First-principles data

r2SCAN+rVV10 gives C₁₄H₉IN₂ (P1̄, #2) an elastic stiffness C24 of 1.6 GPa, an elastic stiffness C25 of -3.3 GPa, an elastic stiffness C26 of -2.3 GPa, an elastic stiffness C34 of 2.3 GPa, an elastic stiffness C35 of -4.3 GPa and an elastic stiffness C36 of -1.2 GPa.

r2SCAN meta-GGA predicts that CuLu₂B₄O₁₀ (P2₁/c, #14) has an elastic stiffness C11 of 358 GPa, an elastic stiffness C12 of 117 GPa, an elastic stiffness C13 of 118 GPa, an elastic stiffness C22 of 349 GPa, an elastic stiffness C23 of 132 GPa and an elastic stiffness C33 of 445 GPa.

r2SCAN meta-GGA gives Ir₅Ru₃ (I4̄m2, #119) an elastic stiffness C11 of 616 GPa, an elastic stiffness C12 of 238 GPa, an elastic stiffness C13 of 239 GPa, an elastic stiffness C33 of 612 GPa, an elastic stiffness C44 of 292 GPa and an elastic stiffness C66 of 293 GPa.

r2SCAN meta-GGA predicts that Mg₅Ca₂Si₈O₂₂F₂ (C2/m, #12) has an elastic stiffness C46 of 2.3 GPa.

r2SCAN meta-GGA gives YBS3 (P21/c) an elastic stiffness C44 of 40.1 GPa, an elastic stiffness C55 of 39.7 GPa, an elastic stiffness C66 of 38.0 GPa, an elastic stiffness C15 of -8.3 GPa, an elastic stiffness C25 of 2.9 GPa and an elastic stiffness C35 of -7.2 GPa.

r2SCAN meta-GGA gives Mg₄Sr₃Ge₄ (Immm, #71) an elastic stiffness C44 of 40.5 GPa, an elastic stiffness C55 of 40.0 GPa and an elastic stiffness C66 of 46.9 GPa.

r2SCAN+rVV10 gives InPSe₂S₂ (C2, #5) an elastic stiffness C46 of -1.0 GPa.

r2SCAN meta-GGA predicts that ZnAu₂SrSi (I4̄m2, #119) has an elastic stiffness C11 of 139 GPa, an elastic stiffness C12 of 37.5 GPa, an elastic stiffness C13 of 70.0 GPa, an elastic stiffness C33 of 104 GPa, an elastic stiffness C44 of 29.4 GPa and an elastic stiffness C66 of 6.2 GPa.

r2SCAN meta-GGA gives CuSb₂ (Pnnm, #58) an elastic stiffness C44 of 19.0 GPa, an elastic stiffness C55 of 23.4 GPa and an elastic stiffness C66 of 29.0 GPa.

r2SCAN+rVV10 gives Pt₃MnSe₈ (R3̄m, #166) an elastic stiffness C11 of 130 GPa, an elastic stiffness C12 of 41.7 GPa, an elastic stiffness C13 of 15.8 GPa, an elastic stiffness C33 of 34.5 GPa, an elastic stiffness C44 of 7.8 GPa and an elastic stiffness C14 of 1.2 GPa.

r2SCAN meta-GGA gives Sn₅Rh₃La₂ (Ibam, #72) an elastic stiffness C44 of 55.4 GPa, an elastic stiffness C55 of 32.0 GPa and an elastic stiffness C66 of 42.6 GPa.

r2SCAN meta-GGA predicts that FeNb₂Si₃ (P6₃/mmc, #194) has an elastic stiffness C11 of 393 GPa, an elastic stiffness C12 of 144 GPa, an elastic stiffness C13 of 123 GPa, an elastic stiffness C33 of 518 GPa and an elastic stiffness C44 of 148 GPa.

r2SCAN+U+rVV10 predicts that rhombohedral CrI₃ has an elastic stiffness C15 of -1.8 GPa.

r2SCAN meta-GGA gives beta-Er₂Si₂O₇ an elastic stiffness C46 of 28.5 GPa.

r2SCAN meta-GGA predicts that Ba4LaPd3O12 (C2/m) has an elastic stiffness C44 of 27.7 GPa, an elastic stiffness C55 of 37.7 GPa, an elastic stiffness C66 of 34.5 GPa, an elastic stiffness C15 of 18.6 GPa, an elastic stiffness C25 of 0.8 GPa and an elastic stiffness C35 of -4.2 GPa.

r2SCAN+rVV10 predicts that CaIn2Se4 (I422) has an elastic stiffness C11 of 43.9 GPa, an elastic stiffness C12 of 34.3 GPa, an elastic stiffness C13 of 17.8 GPa, an elastic stiffness C33 of 108 GPa, an elastic stiffness C44 of 16.7 GPa and an elastic stiffness C66 of 18.8 GPa.

r2SCAN meta-GGA predicts that InZr₂B₂ (Cmmm, #65) has an elastic stiffness C11 of 340 GPa, an elastic stiffness C12 of 80.6 GPa, an elastic stiffness C13 of 49.5 GPa, an elastic stiffness C22 of 107 GPa, an elastic stiffness C23 of 101 GPa and an elastic stiffness C33 of 251 GPa.

r2SCAN meta-GGA predicts that MoTl₂O₄ (C2, #5) has an elastic stiffness C11 of 36.9 GPa, an elastic stiffness C12 of 18.7 GPa, an elastic stiffness C13 of 14.2 GPa, an elastic stiffness C22 of 37.3 GPa, an elastic stiffness C23 of 12.1 GPa and an elastic stiffness C33 of 40.9 GPa.

r2SCAN+U predicts that MgMnSiO5 (P-1) has an elastic stiffness C45 of 6.4 GPa, an elastic stiffness C46 of 14.9 GPa and an elastic stiffness C56 of 18.7 GPa.

r2SCAN meta-GGA predicts that Pt₄Rh₂Mo (C2/m, #12) has an elastic stiffness C44 of 152 GPa, an elastic stiffness C55 of 104 GPa, an elastic stiffness C66 of 157 GPa, an elastic stiffness C15 of -16.0 GPa, an elastic stiffness C25 of 0.6 GPa and an elastic stiffness C35 of 22.3 GPa.

r2SCAN meta-GGA gives Pd3Au8 (C2/m) an elastic stiffness C11 of 216 GPa, an elastic stiffness C12 of 145 GPa, an elastic stiffness C13 of 132 GPa, an elastic stiffness C22 of 192 GPa, an elastic stiffness C23 of 149 GPa and an elastic stiffness C33 of 207 GPa.

r2SCAN+rVV10 predicts that Zn2TeSe (I-42d) has an elastic stiffness C11 of 82.2 GPa, an elastic stiffness C12 of 47.8 GPa, an elastic stiffness C13 of 48.1 GPa, an elastic stiffness C33 of 82.3 GPa, an elastic stiffness C44 of 37.8 GPa and an elastic stiffness C66 of 37.1 GPa.

r2SCAN meta-GGA predicts that hollandite-type Ir₄KO₈ (I4/m, #87) has an elastic stiffness C16 of -19.5 GPa.

r2SCAN+rVV10 gives MoNCl3 (P-1) an elastic stiffness C11 of 17.5 GPa, an elastic stiffness C12 of 8.4 GPa, an elastic stiffness C13 of 8.9 GPa, an elastic stiffness C22 of 30.8 GPa, an elastic stiffness C23 of 12.2 GPa and an elastic stiffness C33 of 29.6 GPa.